Computed values

crystal, space group, case, method, remark, result
ordered ZnS0.75Te0.25, R3m, -, r2SCAN, -, theoretical widest gap near the Fermi level 0.672 eV; theoretical gap between filled and empty levels 0.672 eV
Mg4La2PtPd, Amm2, "(010) surface, 6.4 Å film", r2SCAN, -, density of states within about 0.2 eV of the Fermi level 0.655 states/eV per atom
La3Mn2N5, Immm, "(010) surface, 7.5 Å film", PBEsol+DMFT, not the ground state, largest lasting moment of a d shell in the paramagnet 3.311 μB; largest instantaneous moment of a d shell 3.532 μB
Pb3Cd2S5, C2/m, "neutral S vacancy (site 2 of 3), 30-atom cell, from the pure elements", vdW-DF2, doubtful: it includes the strain energy of another functional's geometry, formation energy 2.2 eV
CsRbSr2Sb2, P4mm, -, r2SCAN, -, mean electron effective mass 0.25 m_e
FePdSb4, P2_1/c, -, r2SCAN+rVV10, -, density of states within about 0.4 eV of the Fermi level 0.574 states/eV per atom
Mg2Ga2Al3, C2/m, "(100) surface, 9.4 Å film", PBEsol, -, work function 4.0 eV
selenium trioxide (SeO3), R-3c, -, EV93, -, mean electron effective mass 0.49 m_e
Fe2Rh6B, Fm-3m, "(111) surface, 4.5 Å film", PBEsol, -, mean distance to the nearest neighbour 2.132 Å; distance between the film's outermost nuclei 2.209 Å; shortest distance between two atoms 2.007 Å
ZnAl3, C2/m, "Ga-on-Zn substitution, 1 in 9", HSE06, -, density of states within about 0.4 eV of the Fermi level 0.330 states/eV per atom
ordered Ba0.5Sr0.5ZrAs2O8, C2/m, -, MACE-MPA-0 (machine-learned potential), -, formation energy -2.3 eV/atom
TaW3, Immm, "(010) surface, 6.7 Å film", r2SCAN, -, surface energy 3.5 J/m2
HfPt2Si2, I4/mmm, "(100) surface, 5.9 Å film", vdW-DF-C09, -, theoretical band gap 0.0 eV
Sc3Te4, Cmmm, "Br-on-Te substitution (5-fold site), 1 in 16", PBEsol, -, density of states within about 0.4 eV of the Fermi level 0.425 states/eV per atom
Co2Pt2Ni3, C2/m, -, HSE06, -, largest spin moment on one atom 2.233 μB
BaPbHfZrO6, Cm, -, AM05, -, theoretical band gap 3.6 eV
chromium diphosphide (CrP2), C2/m, -, PET-OMat-S (machine-learned potential), -, volume 13 Å³/atom
AgFeI4, I-4, -, r2SCANh, not the ground state, largest spin moment on one atom 3.775 μB
L12 CoPt3, -, "Ti-on-Pt substitution, 1 in 24", AM05, -, density of states within about 0.4 eV of the Fermi level 1.317 states/eV per atom; spin polarisation near the Fermi level -49.14 %; largest spin moment on one atom 1.886 μB
L21 CrCo2Ge, -, "(110) surface, 8.0 Å film", r2SCAN, -, density of states within about 0.2 eV of the Fermi level 0.749 states/eV per atom; spin polarisation near the Fermi level 57.32 %; largest spin moment on one atom 3.047 μB
silver aluminum selenide (AgAlSe2), P4_2/m, "Cd-on-Al substitution, 1 in 8", HSE06, doubtful: it includes the strain energy of another functional's geometry, substitution energy 2.9 eV
Ta2ReS5Se, Cm, "neutral Ta vacancy, 36-atom cell", r2SCAN+D3(BJ), -, mean outward shift of the defect site's first shell of neighbours -0.003 Å; largest shift of a host atom 0.200 Å
ScSbTe3, Pnma, -, PBEsol, -, bulk modulus 32 GPa
YScN2, I4_1/amd, "(110) surface, 9.9 Å film", HSEsol, -, ionization energy 3.7 eV
ordered Cd0.8Hg0.2Se0.2Te0.8, Imm2, "(100) surface, 9.1 Å film", r2SCAN, -, surface energy 0.2 J/m2
BaMgY2O5, Immm, "(100) surface, 5.6 Å film", PBEsol, -, surface energy 1.4 J/m2
TaW6Mo, Cmmm, -, BEEF-vdW, -, density of states within about 0.4 eV of the Fermi level 0.414 states/eV per atom
Pb5HgTe6, C2/m, -, PBEsol, -, lowest optical phonon at the zone centre (negative if imaginary) 14.40 cm⁻¹
IrNi5, Amm2, "(010) surface, 7.6 Å film", HSE06, -, density of states within about 0.2 eV of the Fermi level 0.219 states/eV per atom; spin polarisation near the Fermi level 2.98 %; largest spin moment on one atom 1.260 μB
FeCo2Al3, P4/mmm, -, r2SCAN, -, density of states within about 0.2 eV of the Fermi level 0.434 states/eV per atom; spin polarisation near the Fermi level -59.11 %; largest spin moment on one atom 0.715 μB
In2Ga4As3Sb3, P31m, "Al-on-In substitution, 1 in 6", GAM, -, theoretical gap between filled and empty levels 0.000 eV
Ni2MnGa, I4/mmm, "(100) surface, 3.7 Å film", PBEsol, -, density of states within about 0.2 eV of the Fermi level 0.592 states/eV per atom; spin polarisation near the Fermi level -8.14 %; largest spin moment on one atom 3.731 μB